| Formula | Symmetry | Case | Method | Remark | Electron effective mass [electron masses] |
|---|---|---|---|---|---|
| Sr3Ga3Ge2TaO14 | P321 | +1% biaxial strain in the (0001) plane | TM | - | 0.40 |
| Sr3V2O8 | R-3m | +2% biaxial strain in the (10-10) plane | DFT-PBEsol | doubtful | 2.00 |
| C₁₆H₆Cl₂N₄ | P2₁/c, #14 | - | mBEEF | - | 2.74 |
| BeMg₃S₄ | I-42m, #121 | - | mTASK | - | 0.43 |
| AuInGeSe₂S₂ | C2, #5 | uniaxially strained by -0.8% along [100] | hybrid DFT (HSE06) | - | 0.17 |
| Li₆TaBiO₈ | Fmm2, #42 | - | DFT (r2SCAN) | - | 1.08 |
| AlPGeS | P3m1, #156 | - | HLE16 | - | 0.50 |
| Au₂Al₂SeS₃ | C2, #5 | same cell size and shape as Ag₂Al₂SeS₃ | DFT (r2SCAN) | - | 0.33 |
| PbMg3SeTe3 | Pmm2 | - | DFT-PBEsol | - | 0.46 |
| SnO | I4/m | -1.2% biaxial strain in the (100) plane | r2SCAN+rVV10 | doubtful | 0.56 |
| W₃MoO₁₂ | Pmm2, #25 | ε_biax = -1% in the (010) plane | DFT (r2SCAN) | doubtful | 0.27 |
| BeZn₂SSe₂ | Imm2, #44 | - | DFT (r2SCAN) | - | 0.20 |
| β-CoB₄O₇ | - | spin-polarized, FM | DFT (r2SCAN) | doubtful | 7.59 |
| Ruddlesden-Popper Sr₂TiO₄ | - | shear strain of +3% between the [110] and [001] directions | DFT-PBEsol | doubtful | 0.59 |
| Mg2SeS | P-4m2 | -1% uniaxial strain along [100] | hybrid DFT (HSE06) | - | 0.25 |
| Li₂ScAlO₄ | R-3m, #166 | - | MS-B86bl | - | 0.58 |
| Y₄Ag₄Se₃STe₄ | Pm, #6 | shear strain of +3.6% between the [001] and [010] directions | hybrid DFT (HSE06) | doubtful | 0.56 |
| cubic SrSnO₃ | Pm-3m, #221 | - | DFT (r2SCAN) | - | 0.23 |
| gamma-TeO₂ | - | shear strain of +4.5% between the [010] and [100] directions | DFT (LDA) | - | 0.70 |
| C₆H₁₄S₅ | C2, #5 | at 3 gigapascals | rVV10 | - | 1.05 |
| Ge₃SiC₄ | P-6m2, #187 | uniaxially strained by -2% along [11-20] | HLE16 | - | 0.55 |
| SbAs5S3Se6 | Cm | -1.5% uniaxial strain along [100] | rev-vdW-DF2 | doubtful: the gap is so narrow that the bands may be inverted | 0.12 |
| InB₂N₃ | P6₃/m, #176 | at 2 gigapascals | optB88-vdW | - | 0.28 |
| C₅H₅NO₃S | P2₁/c, #14 | at 6 gigapascals | r2SCAN+D3(BJ) | - | 1.60 |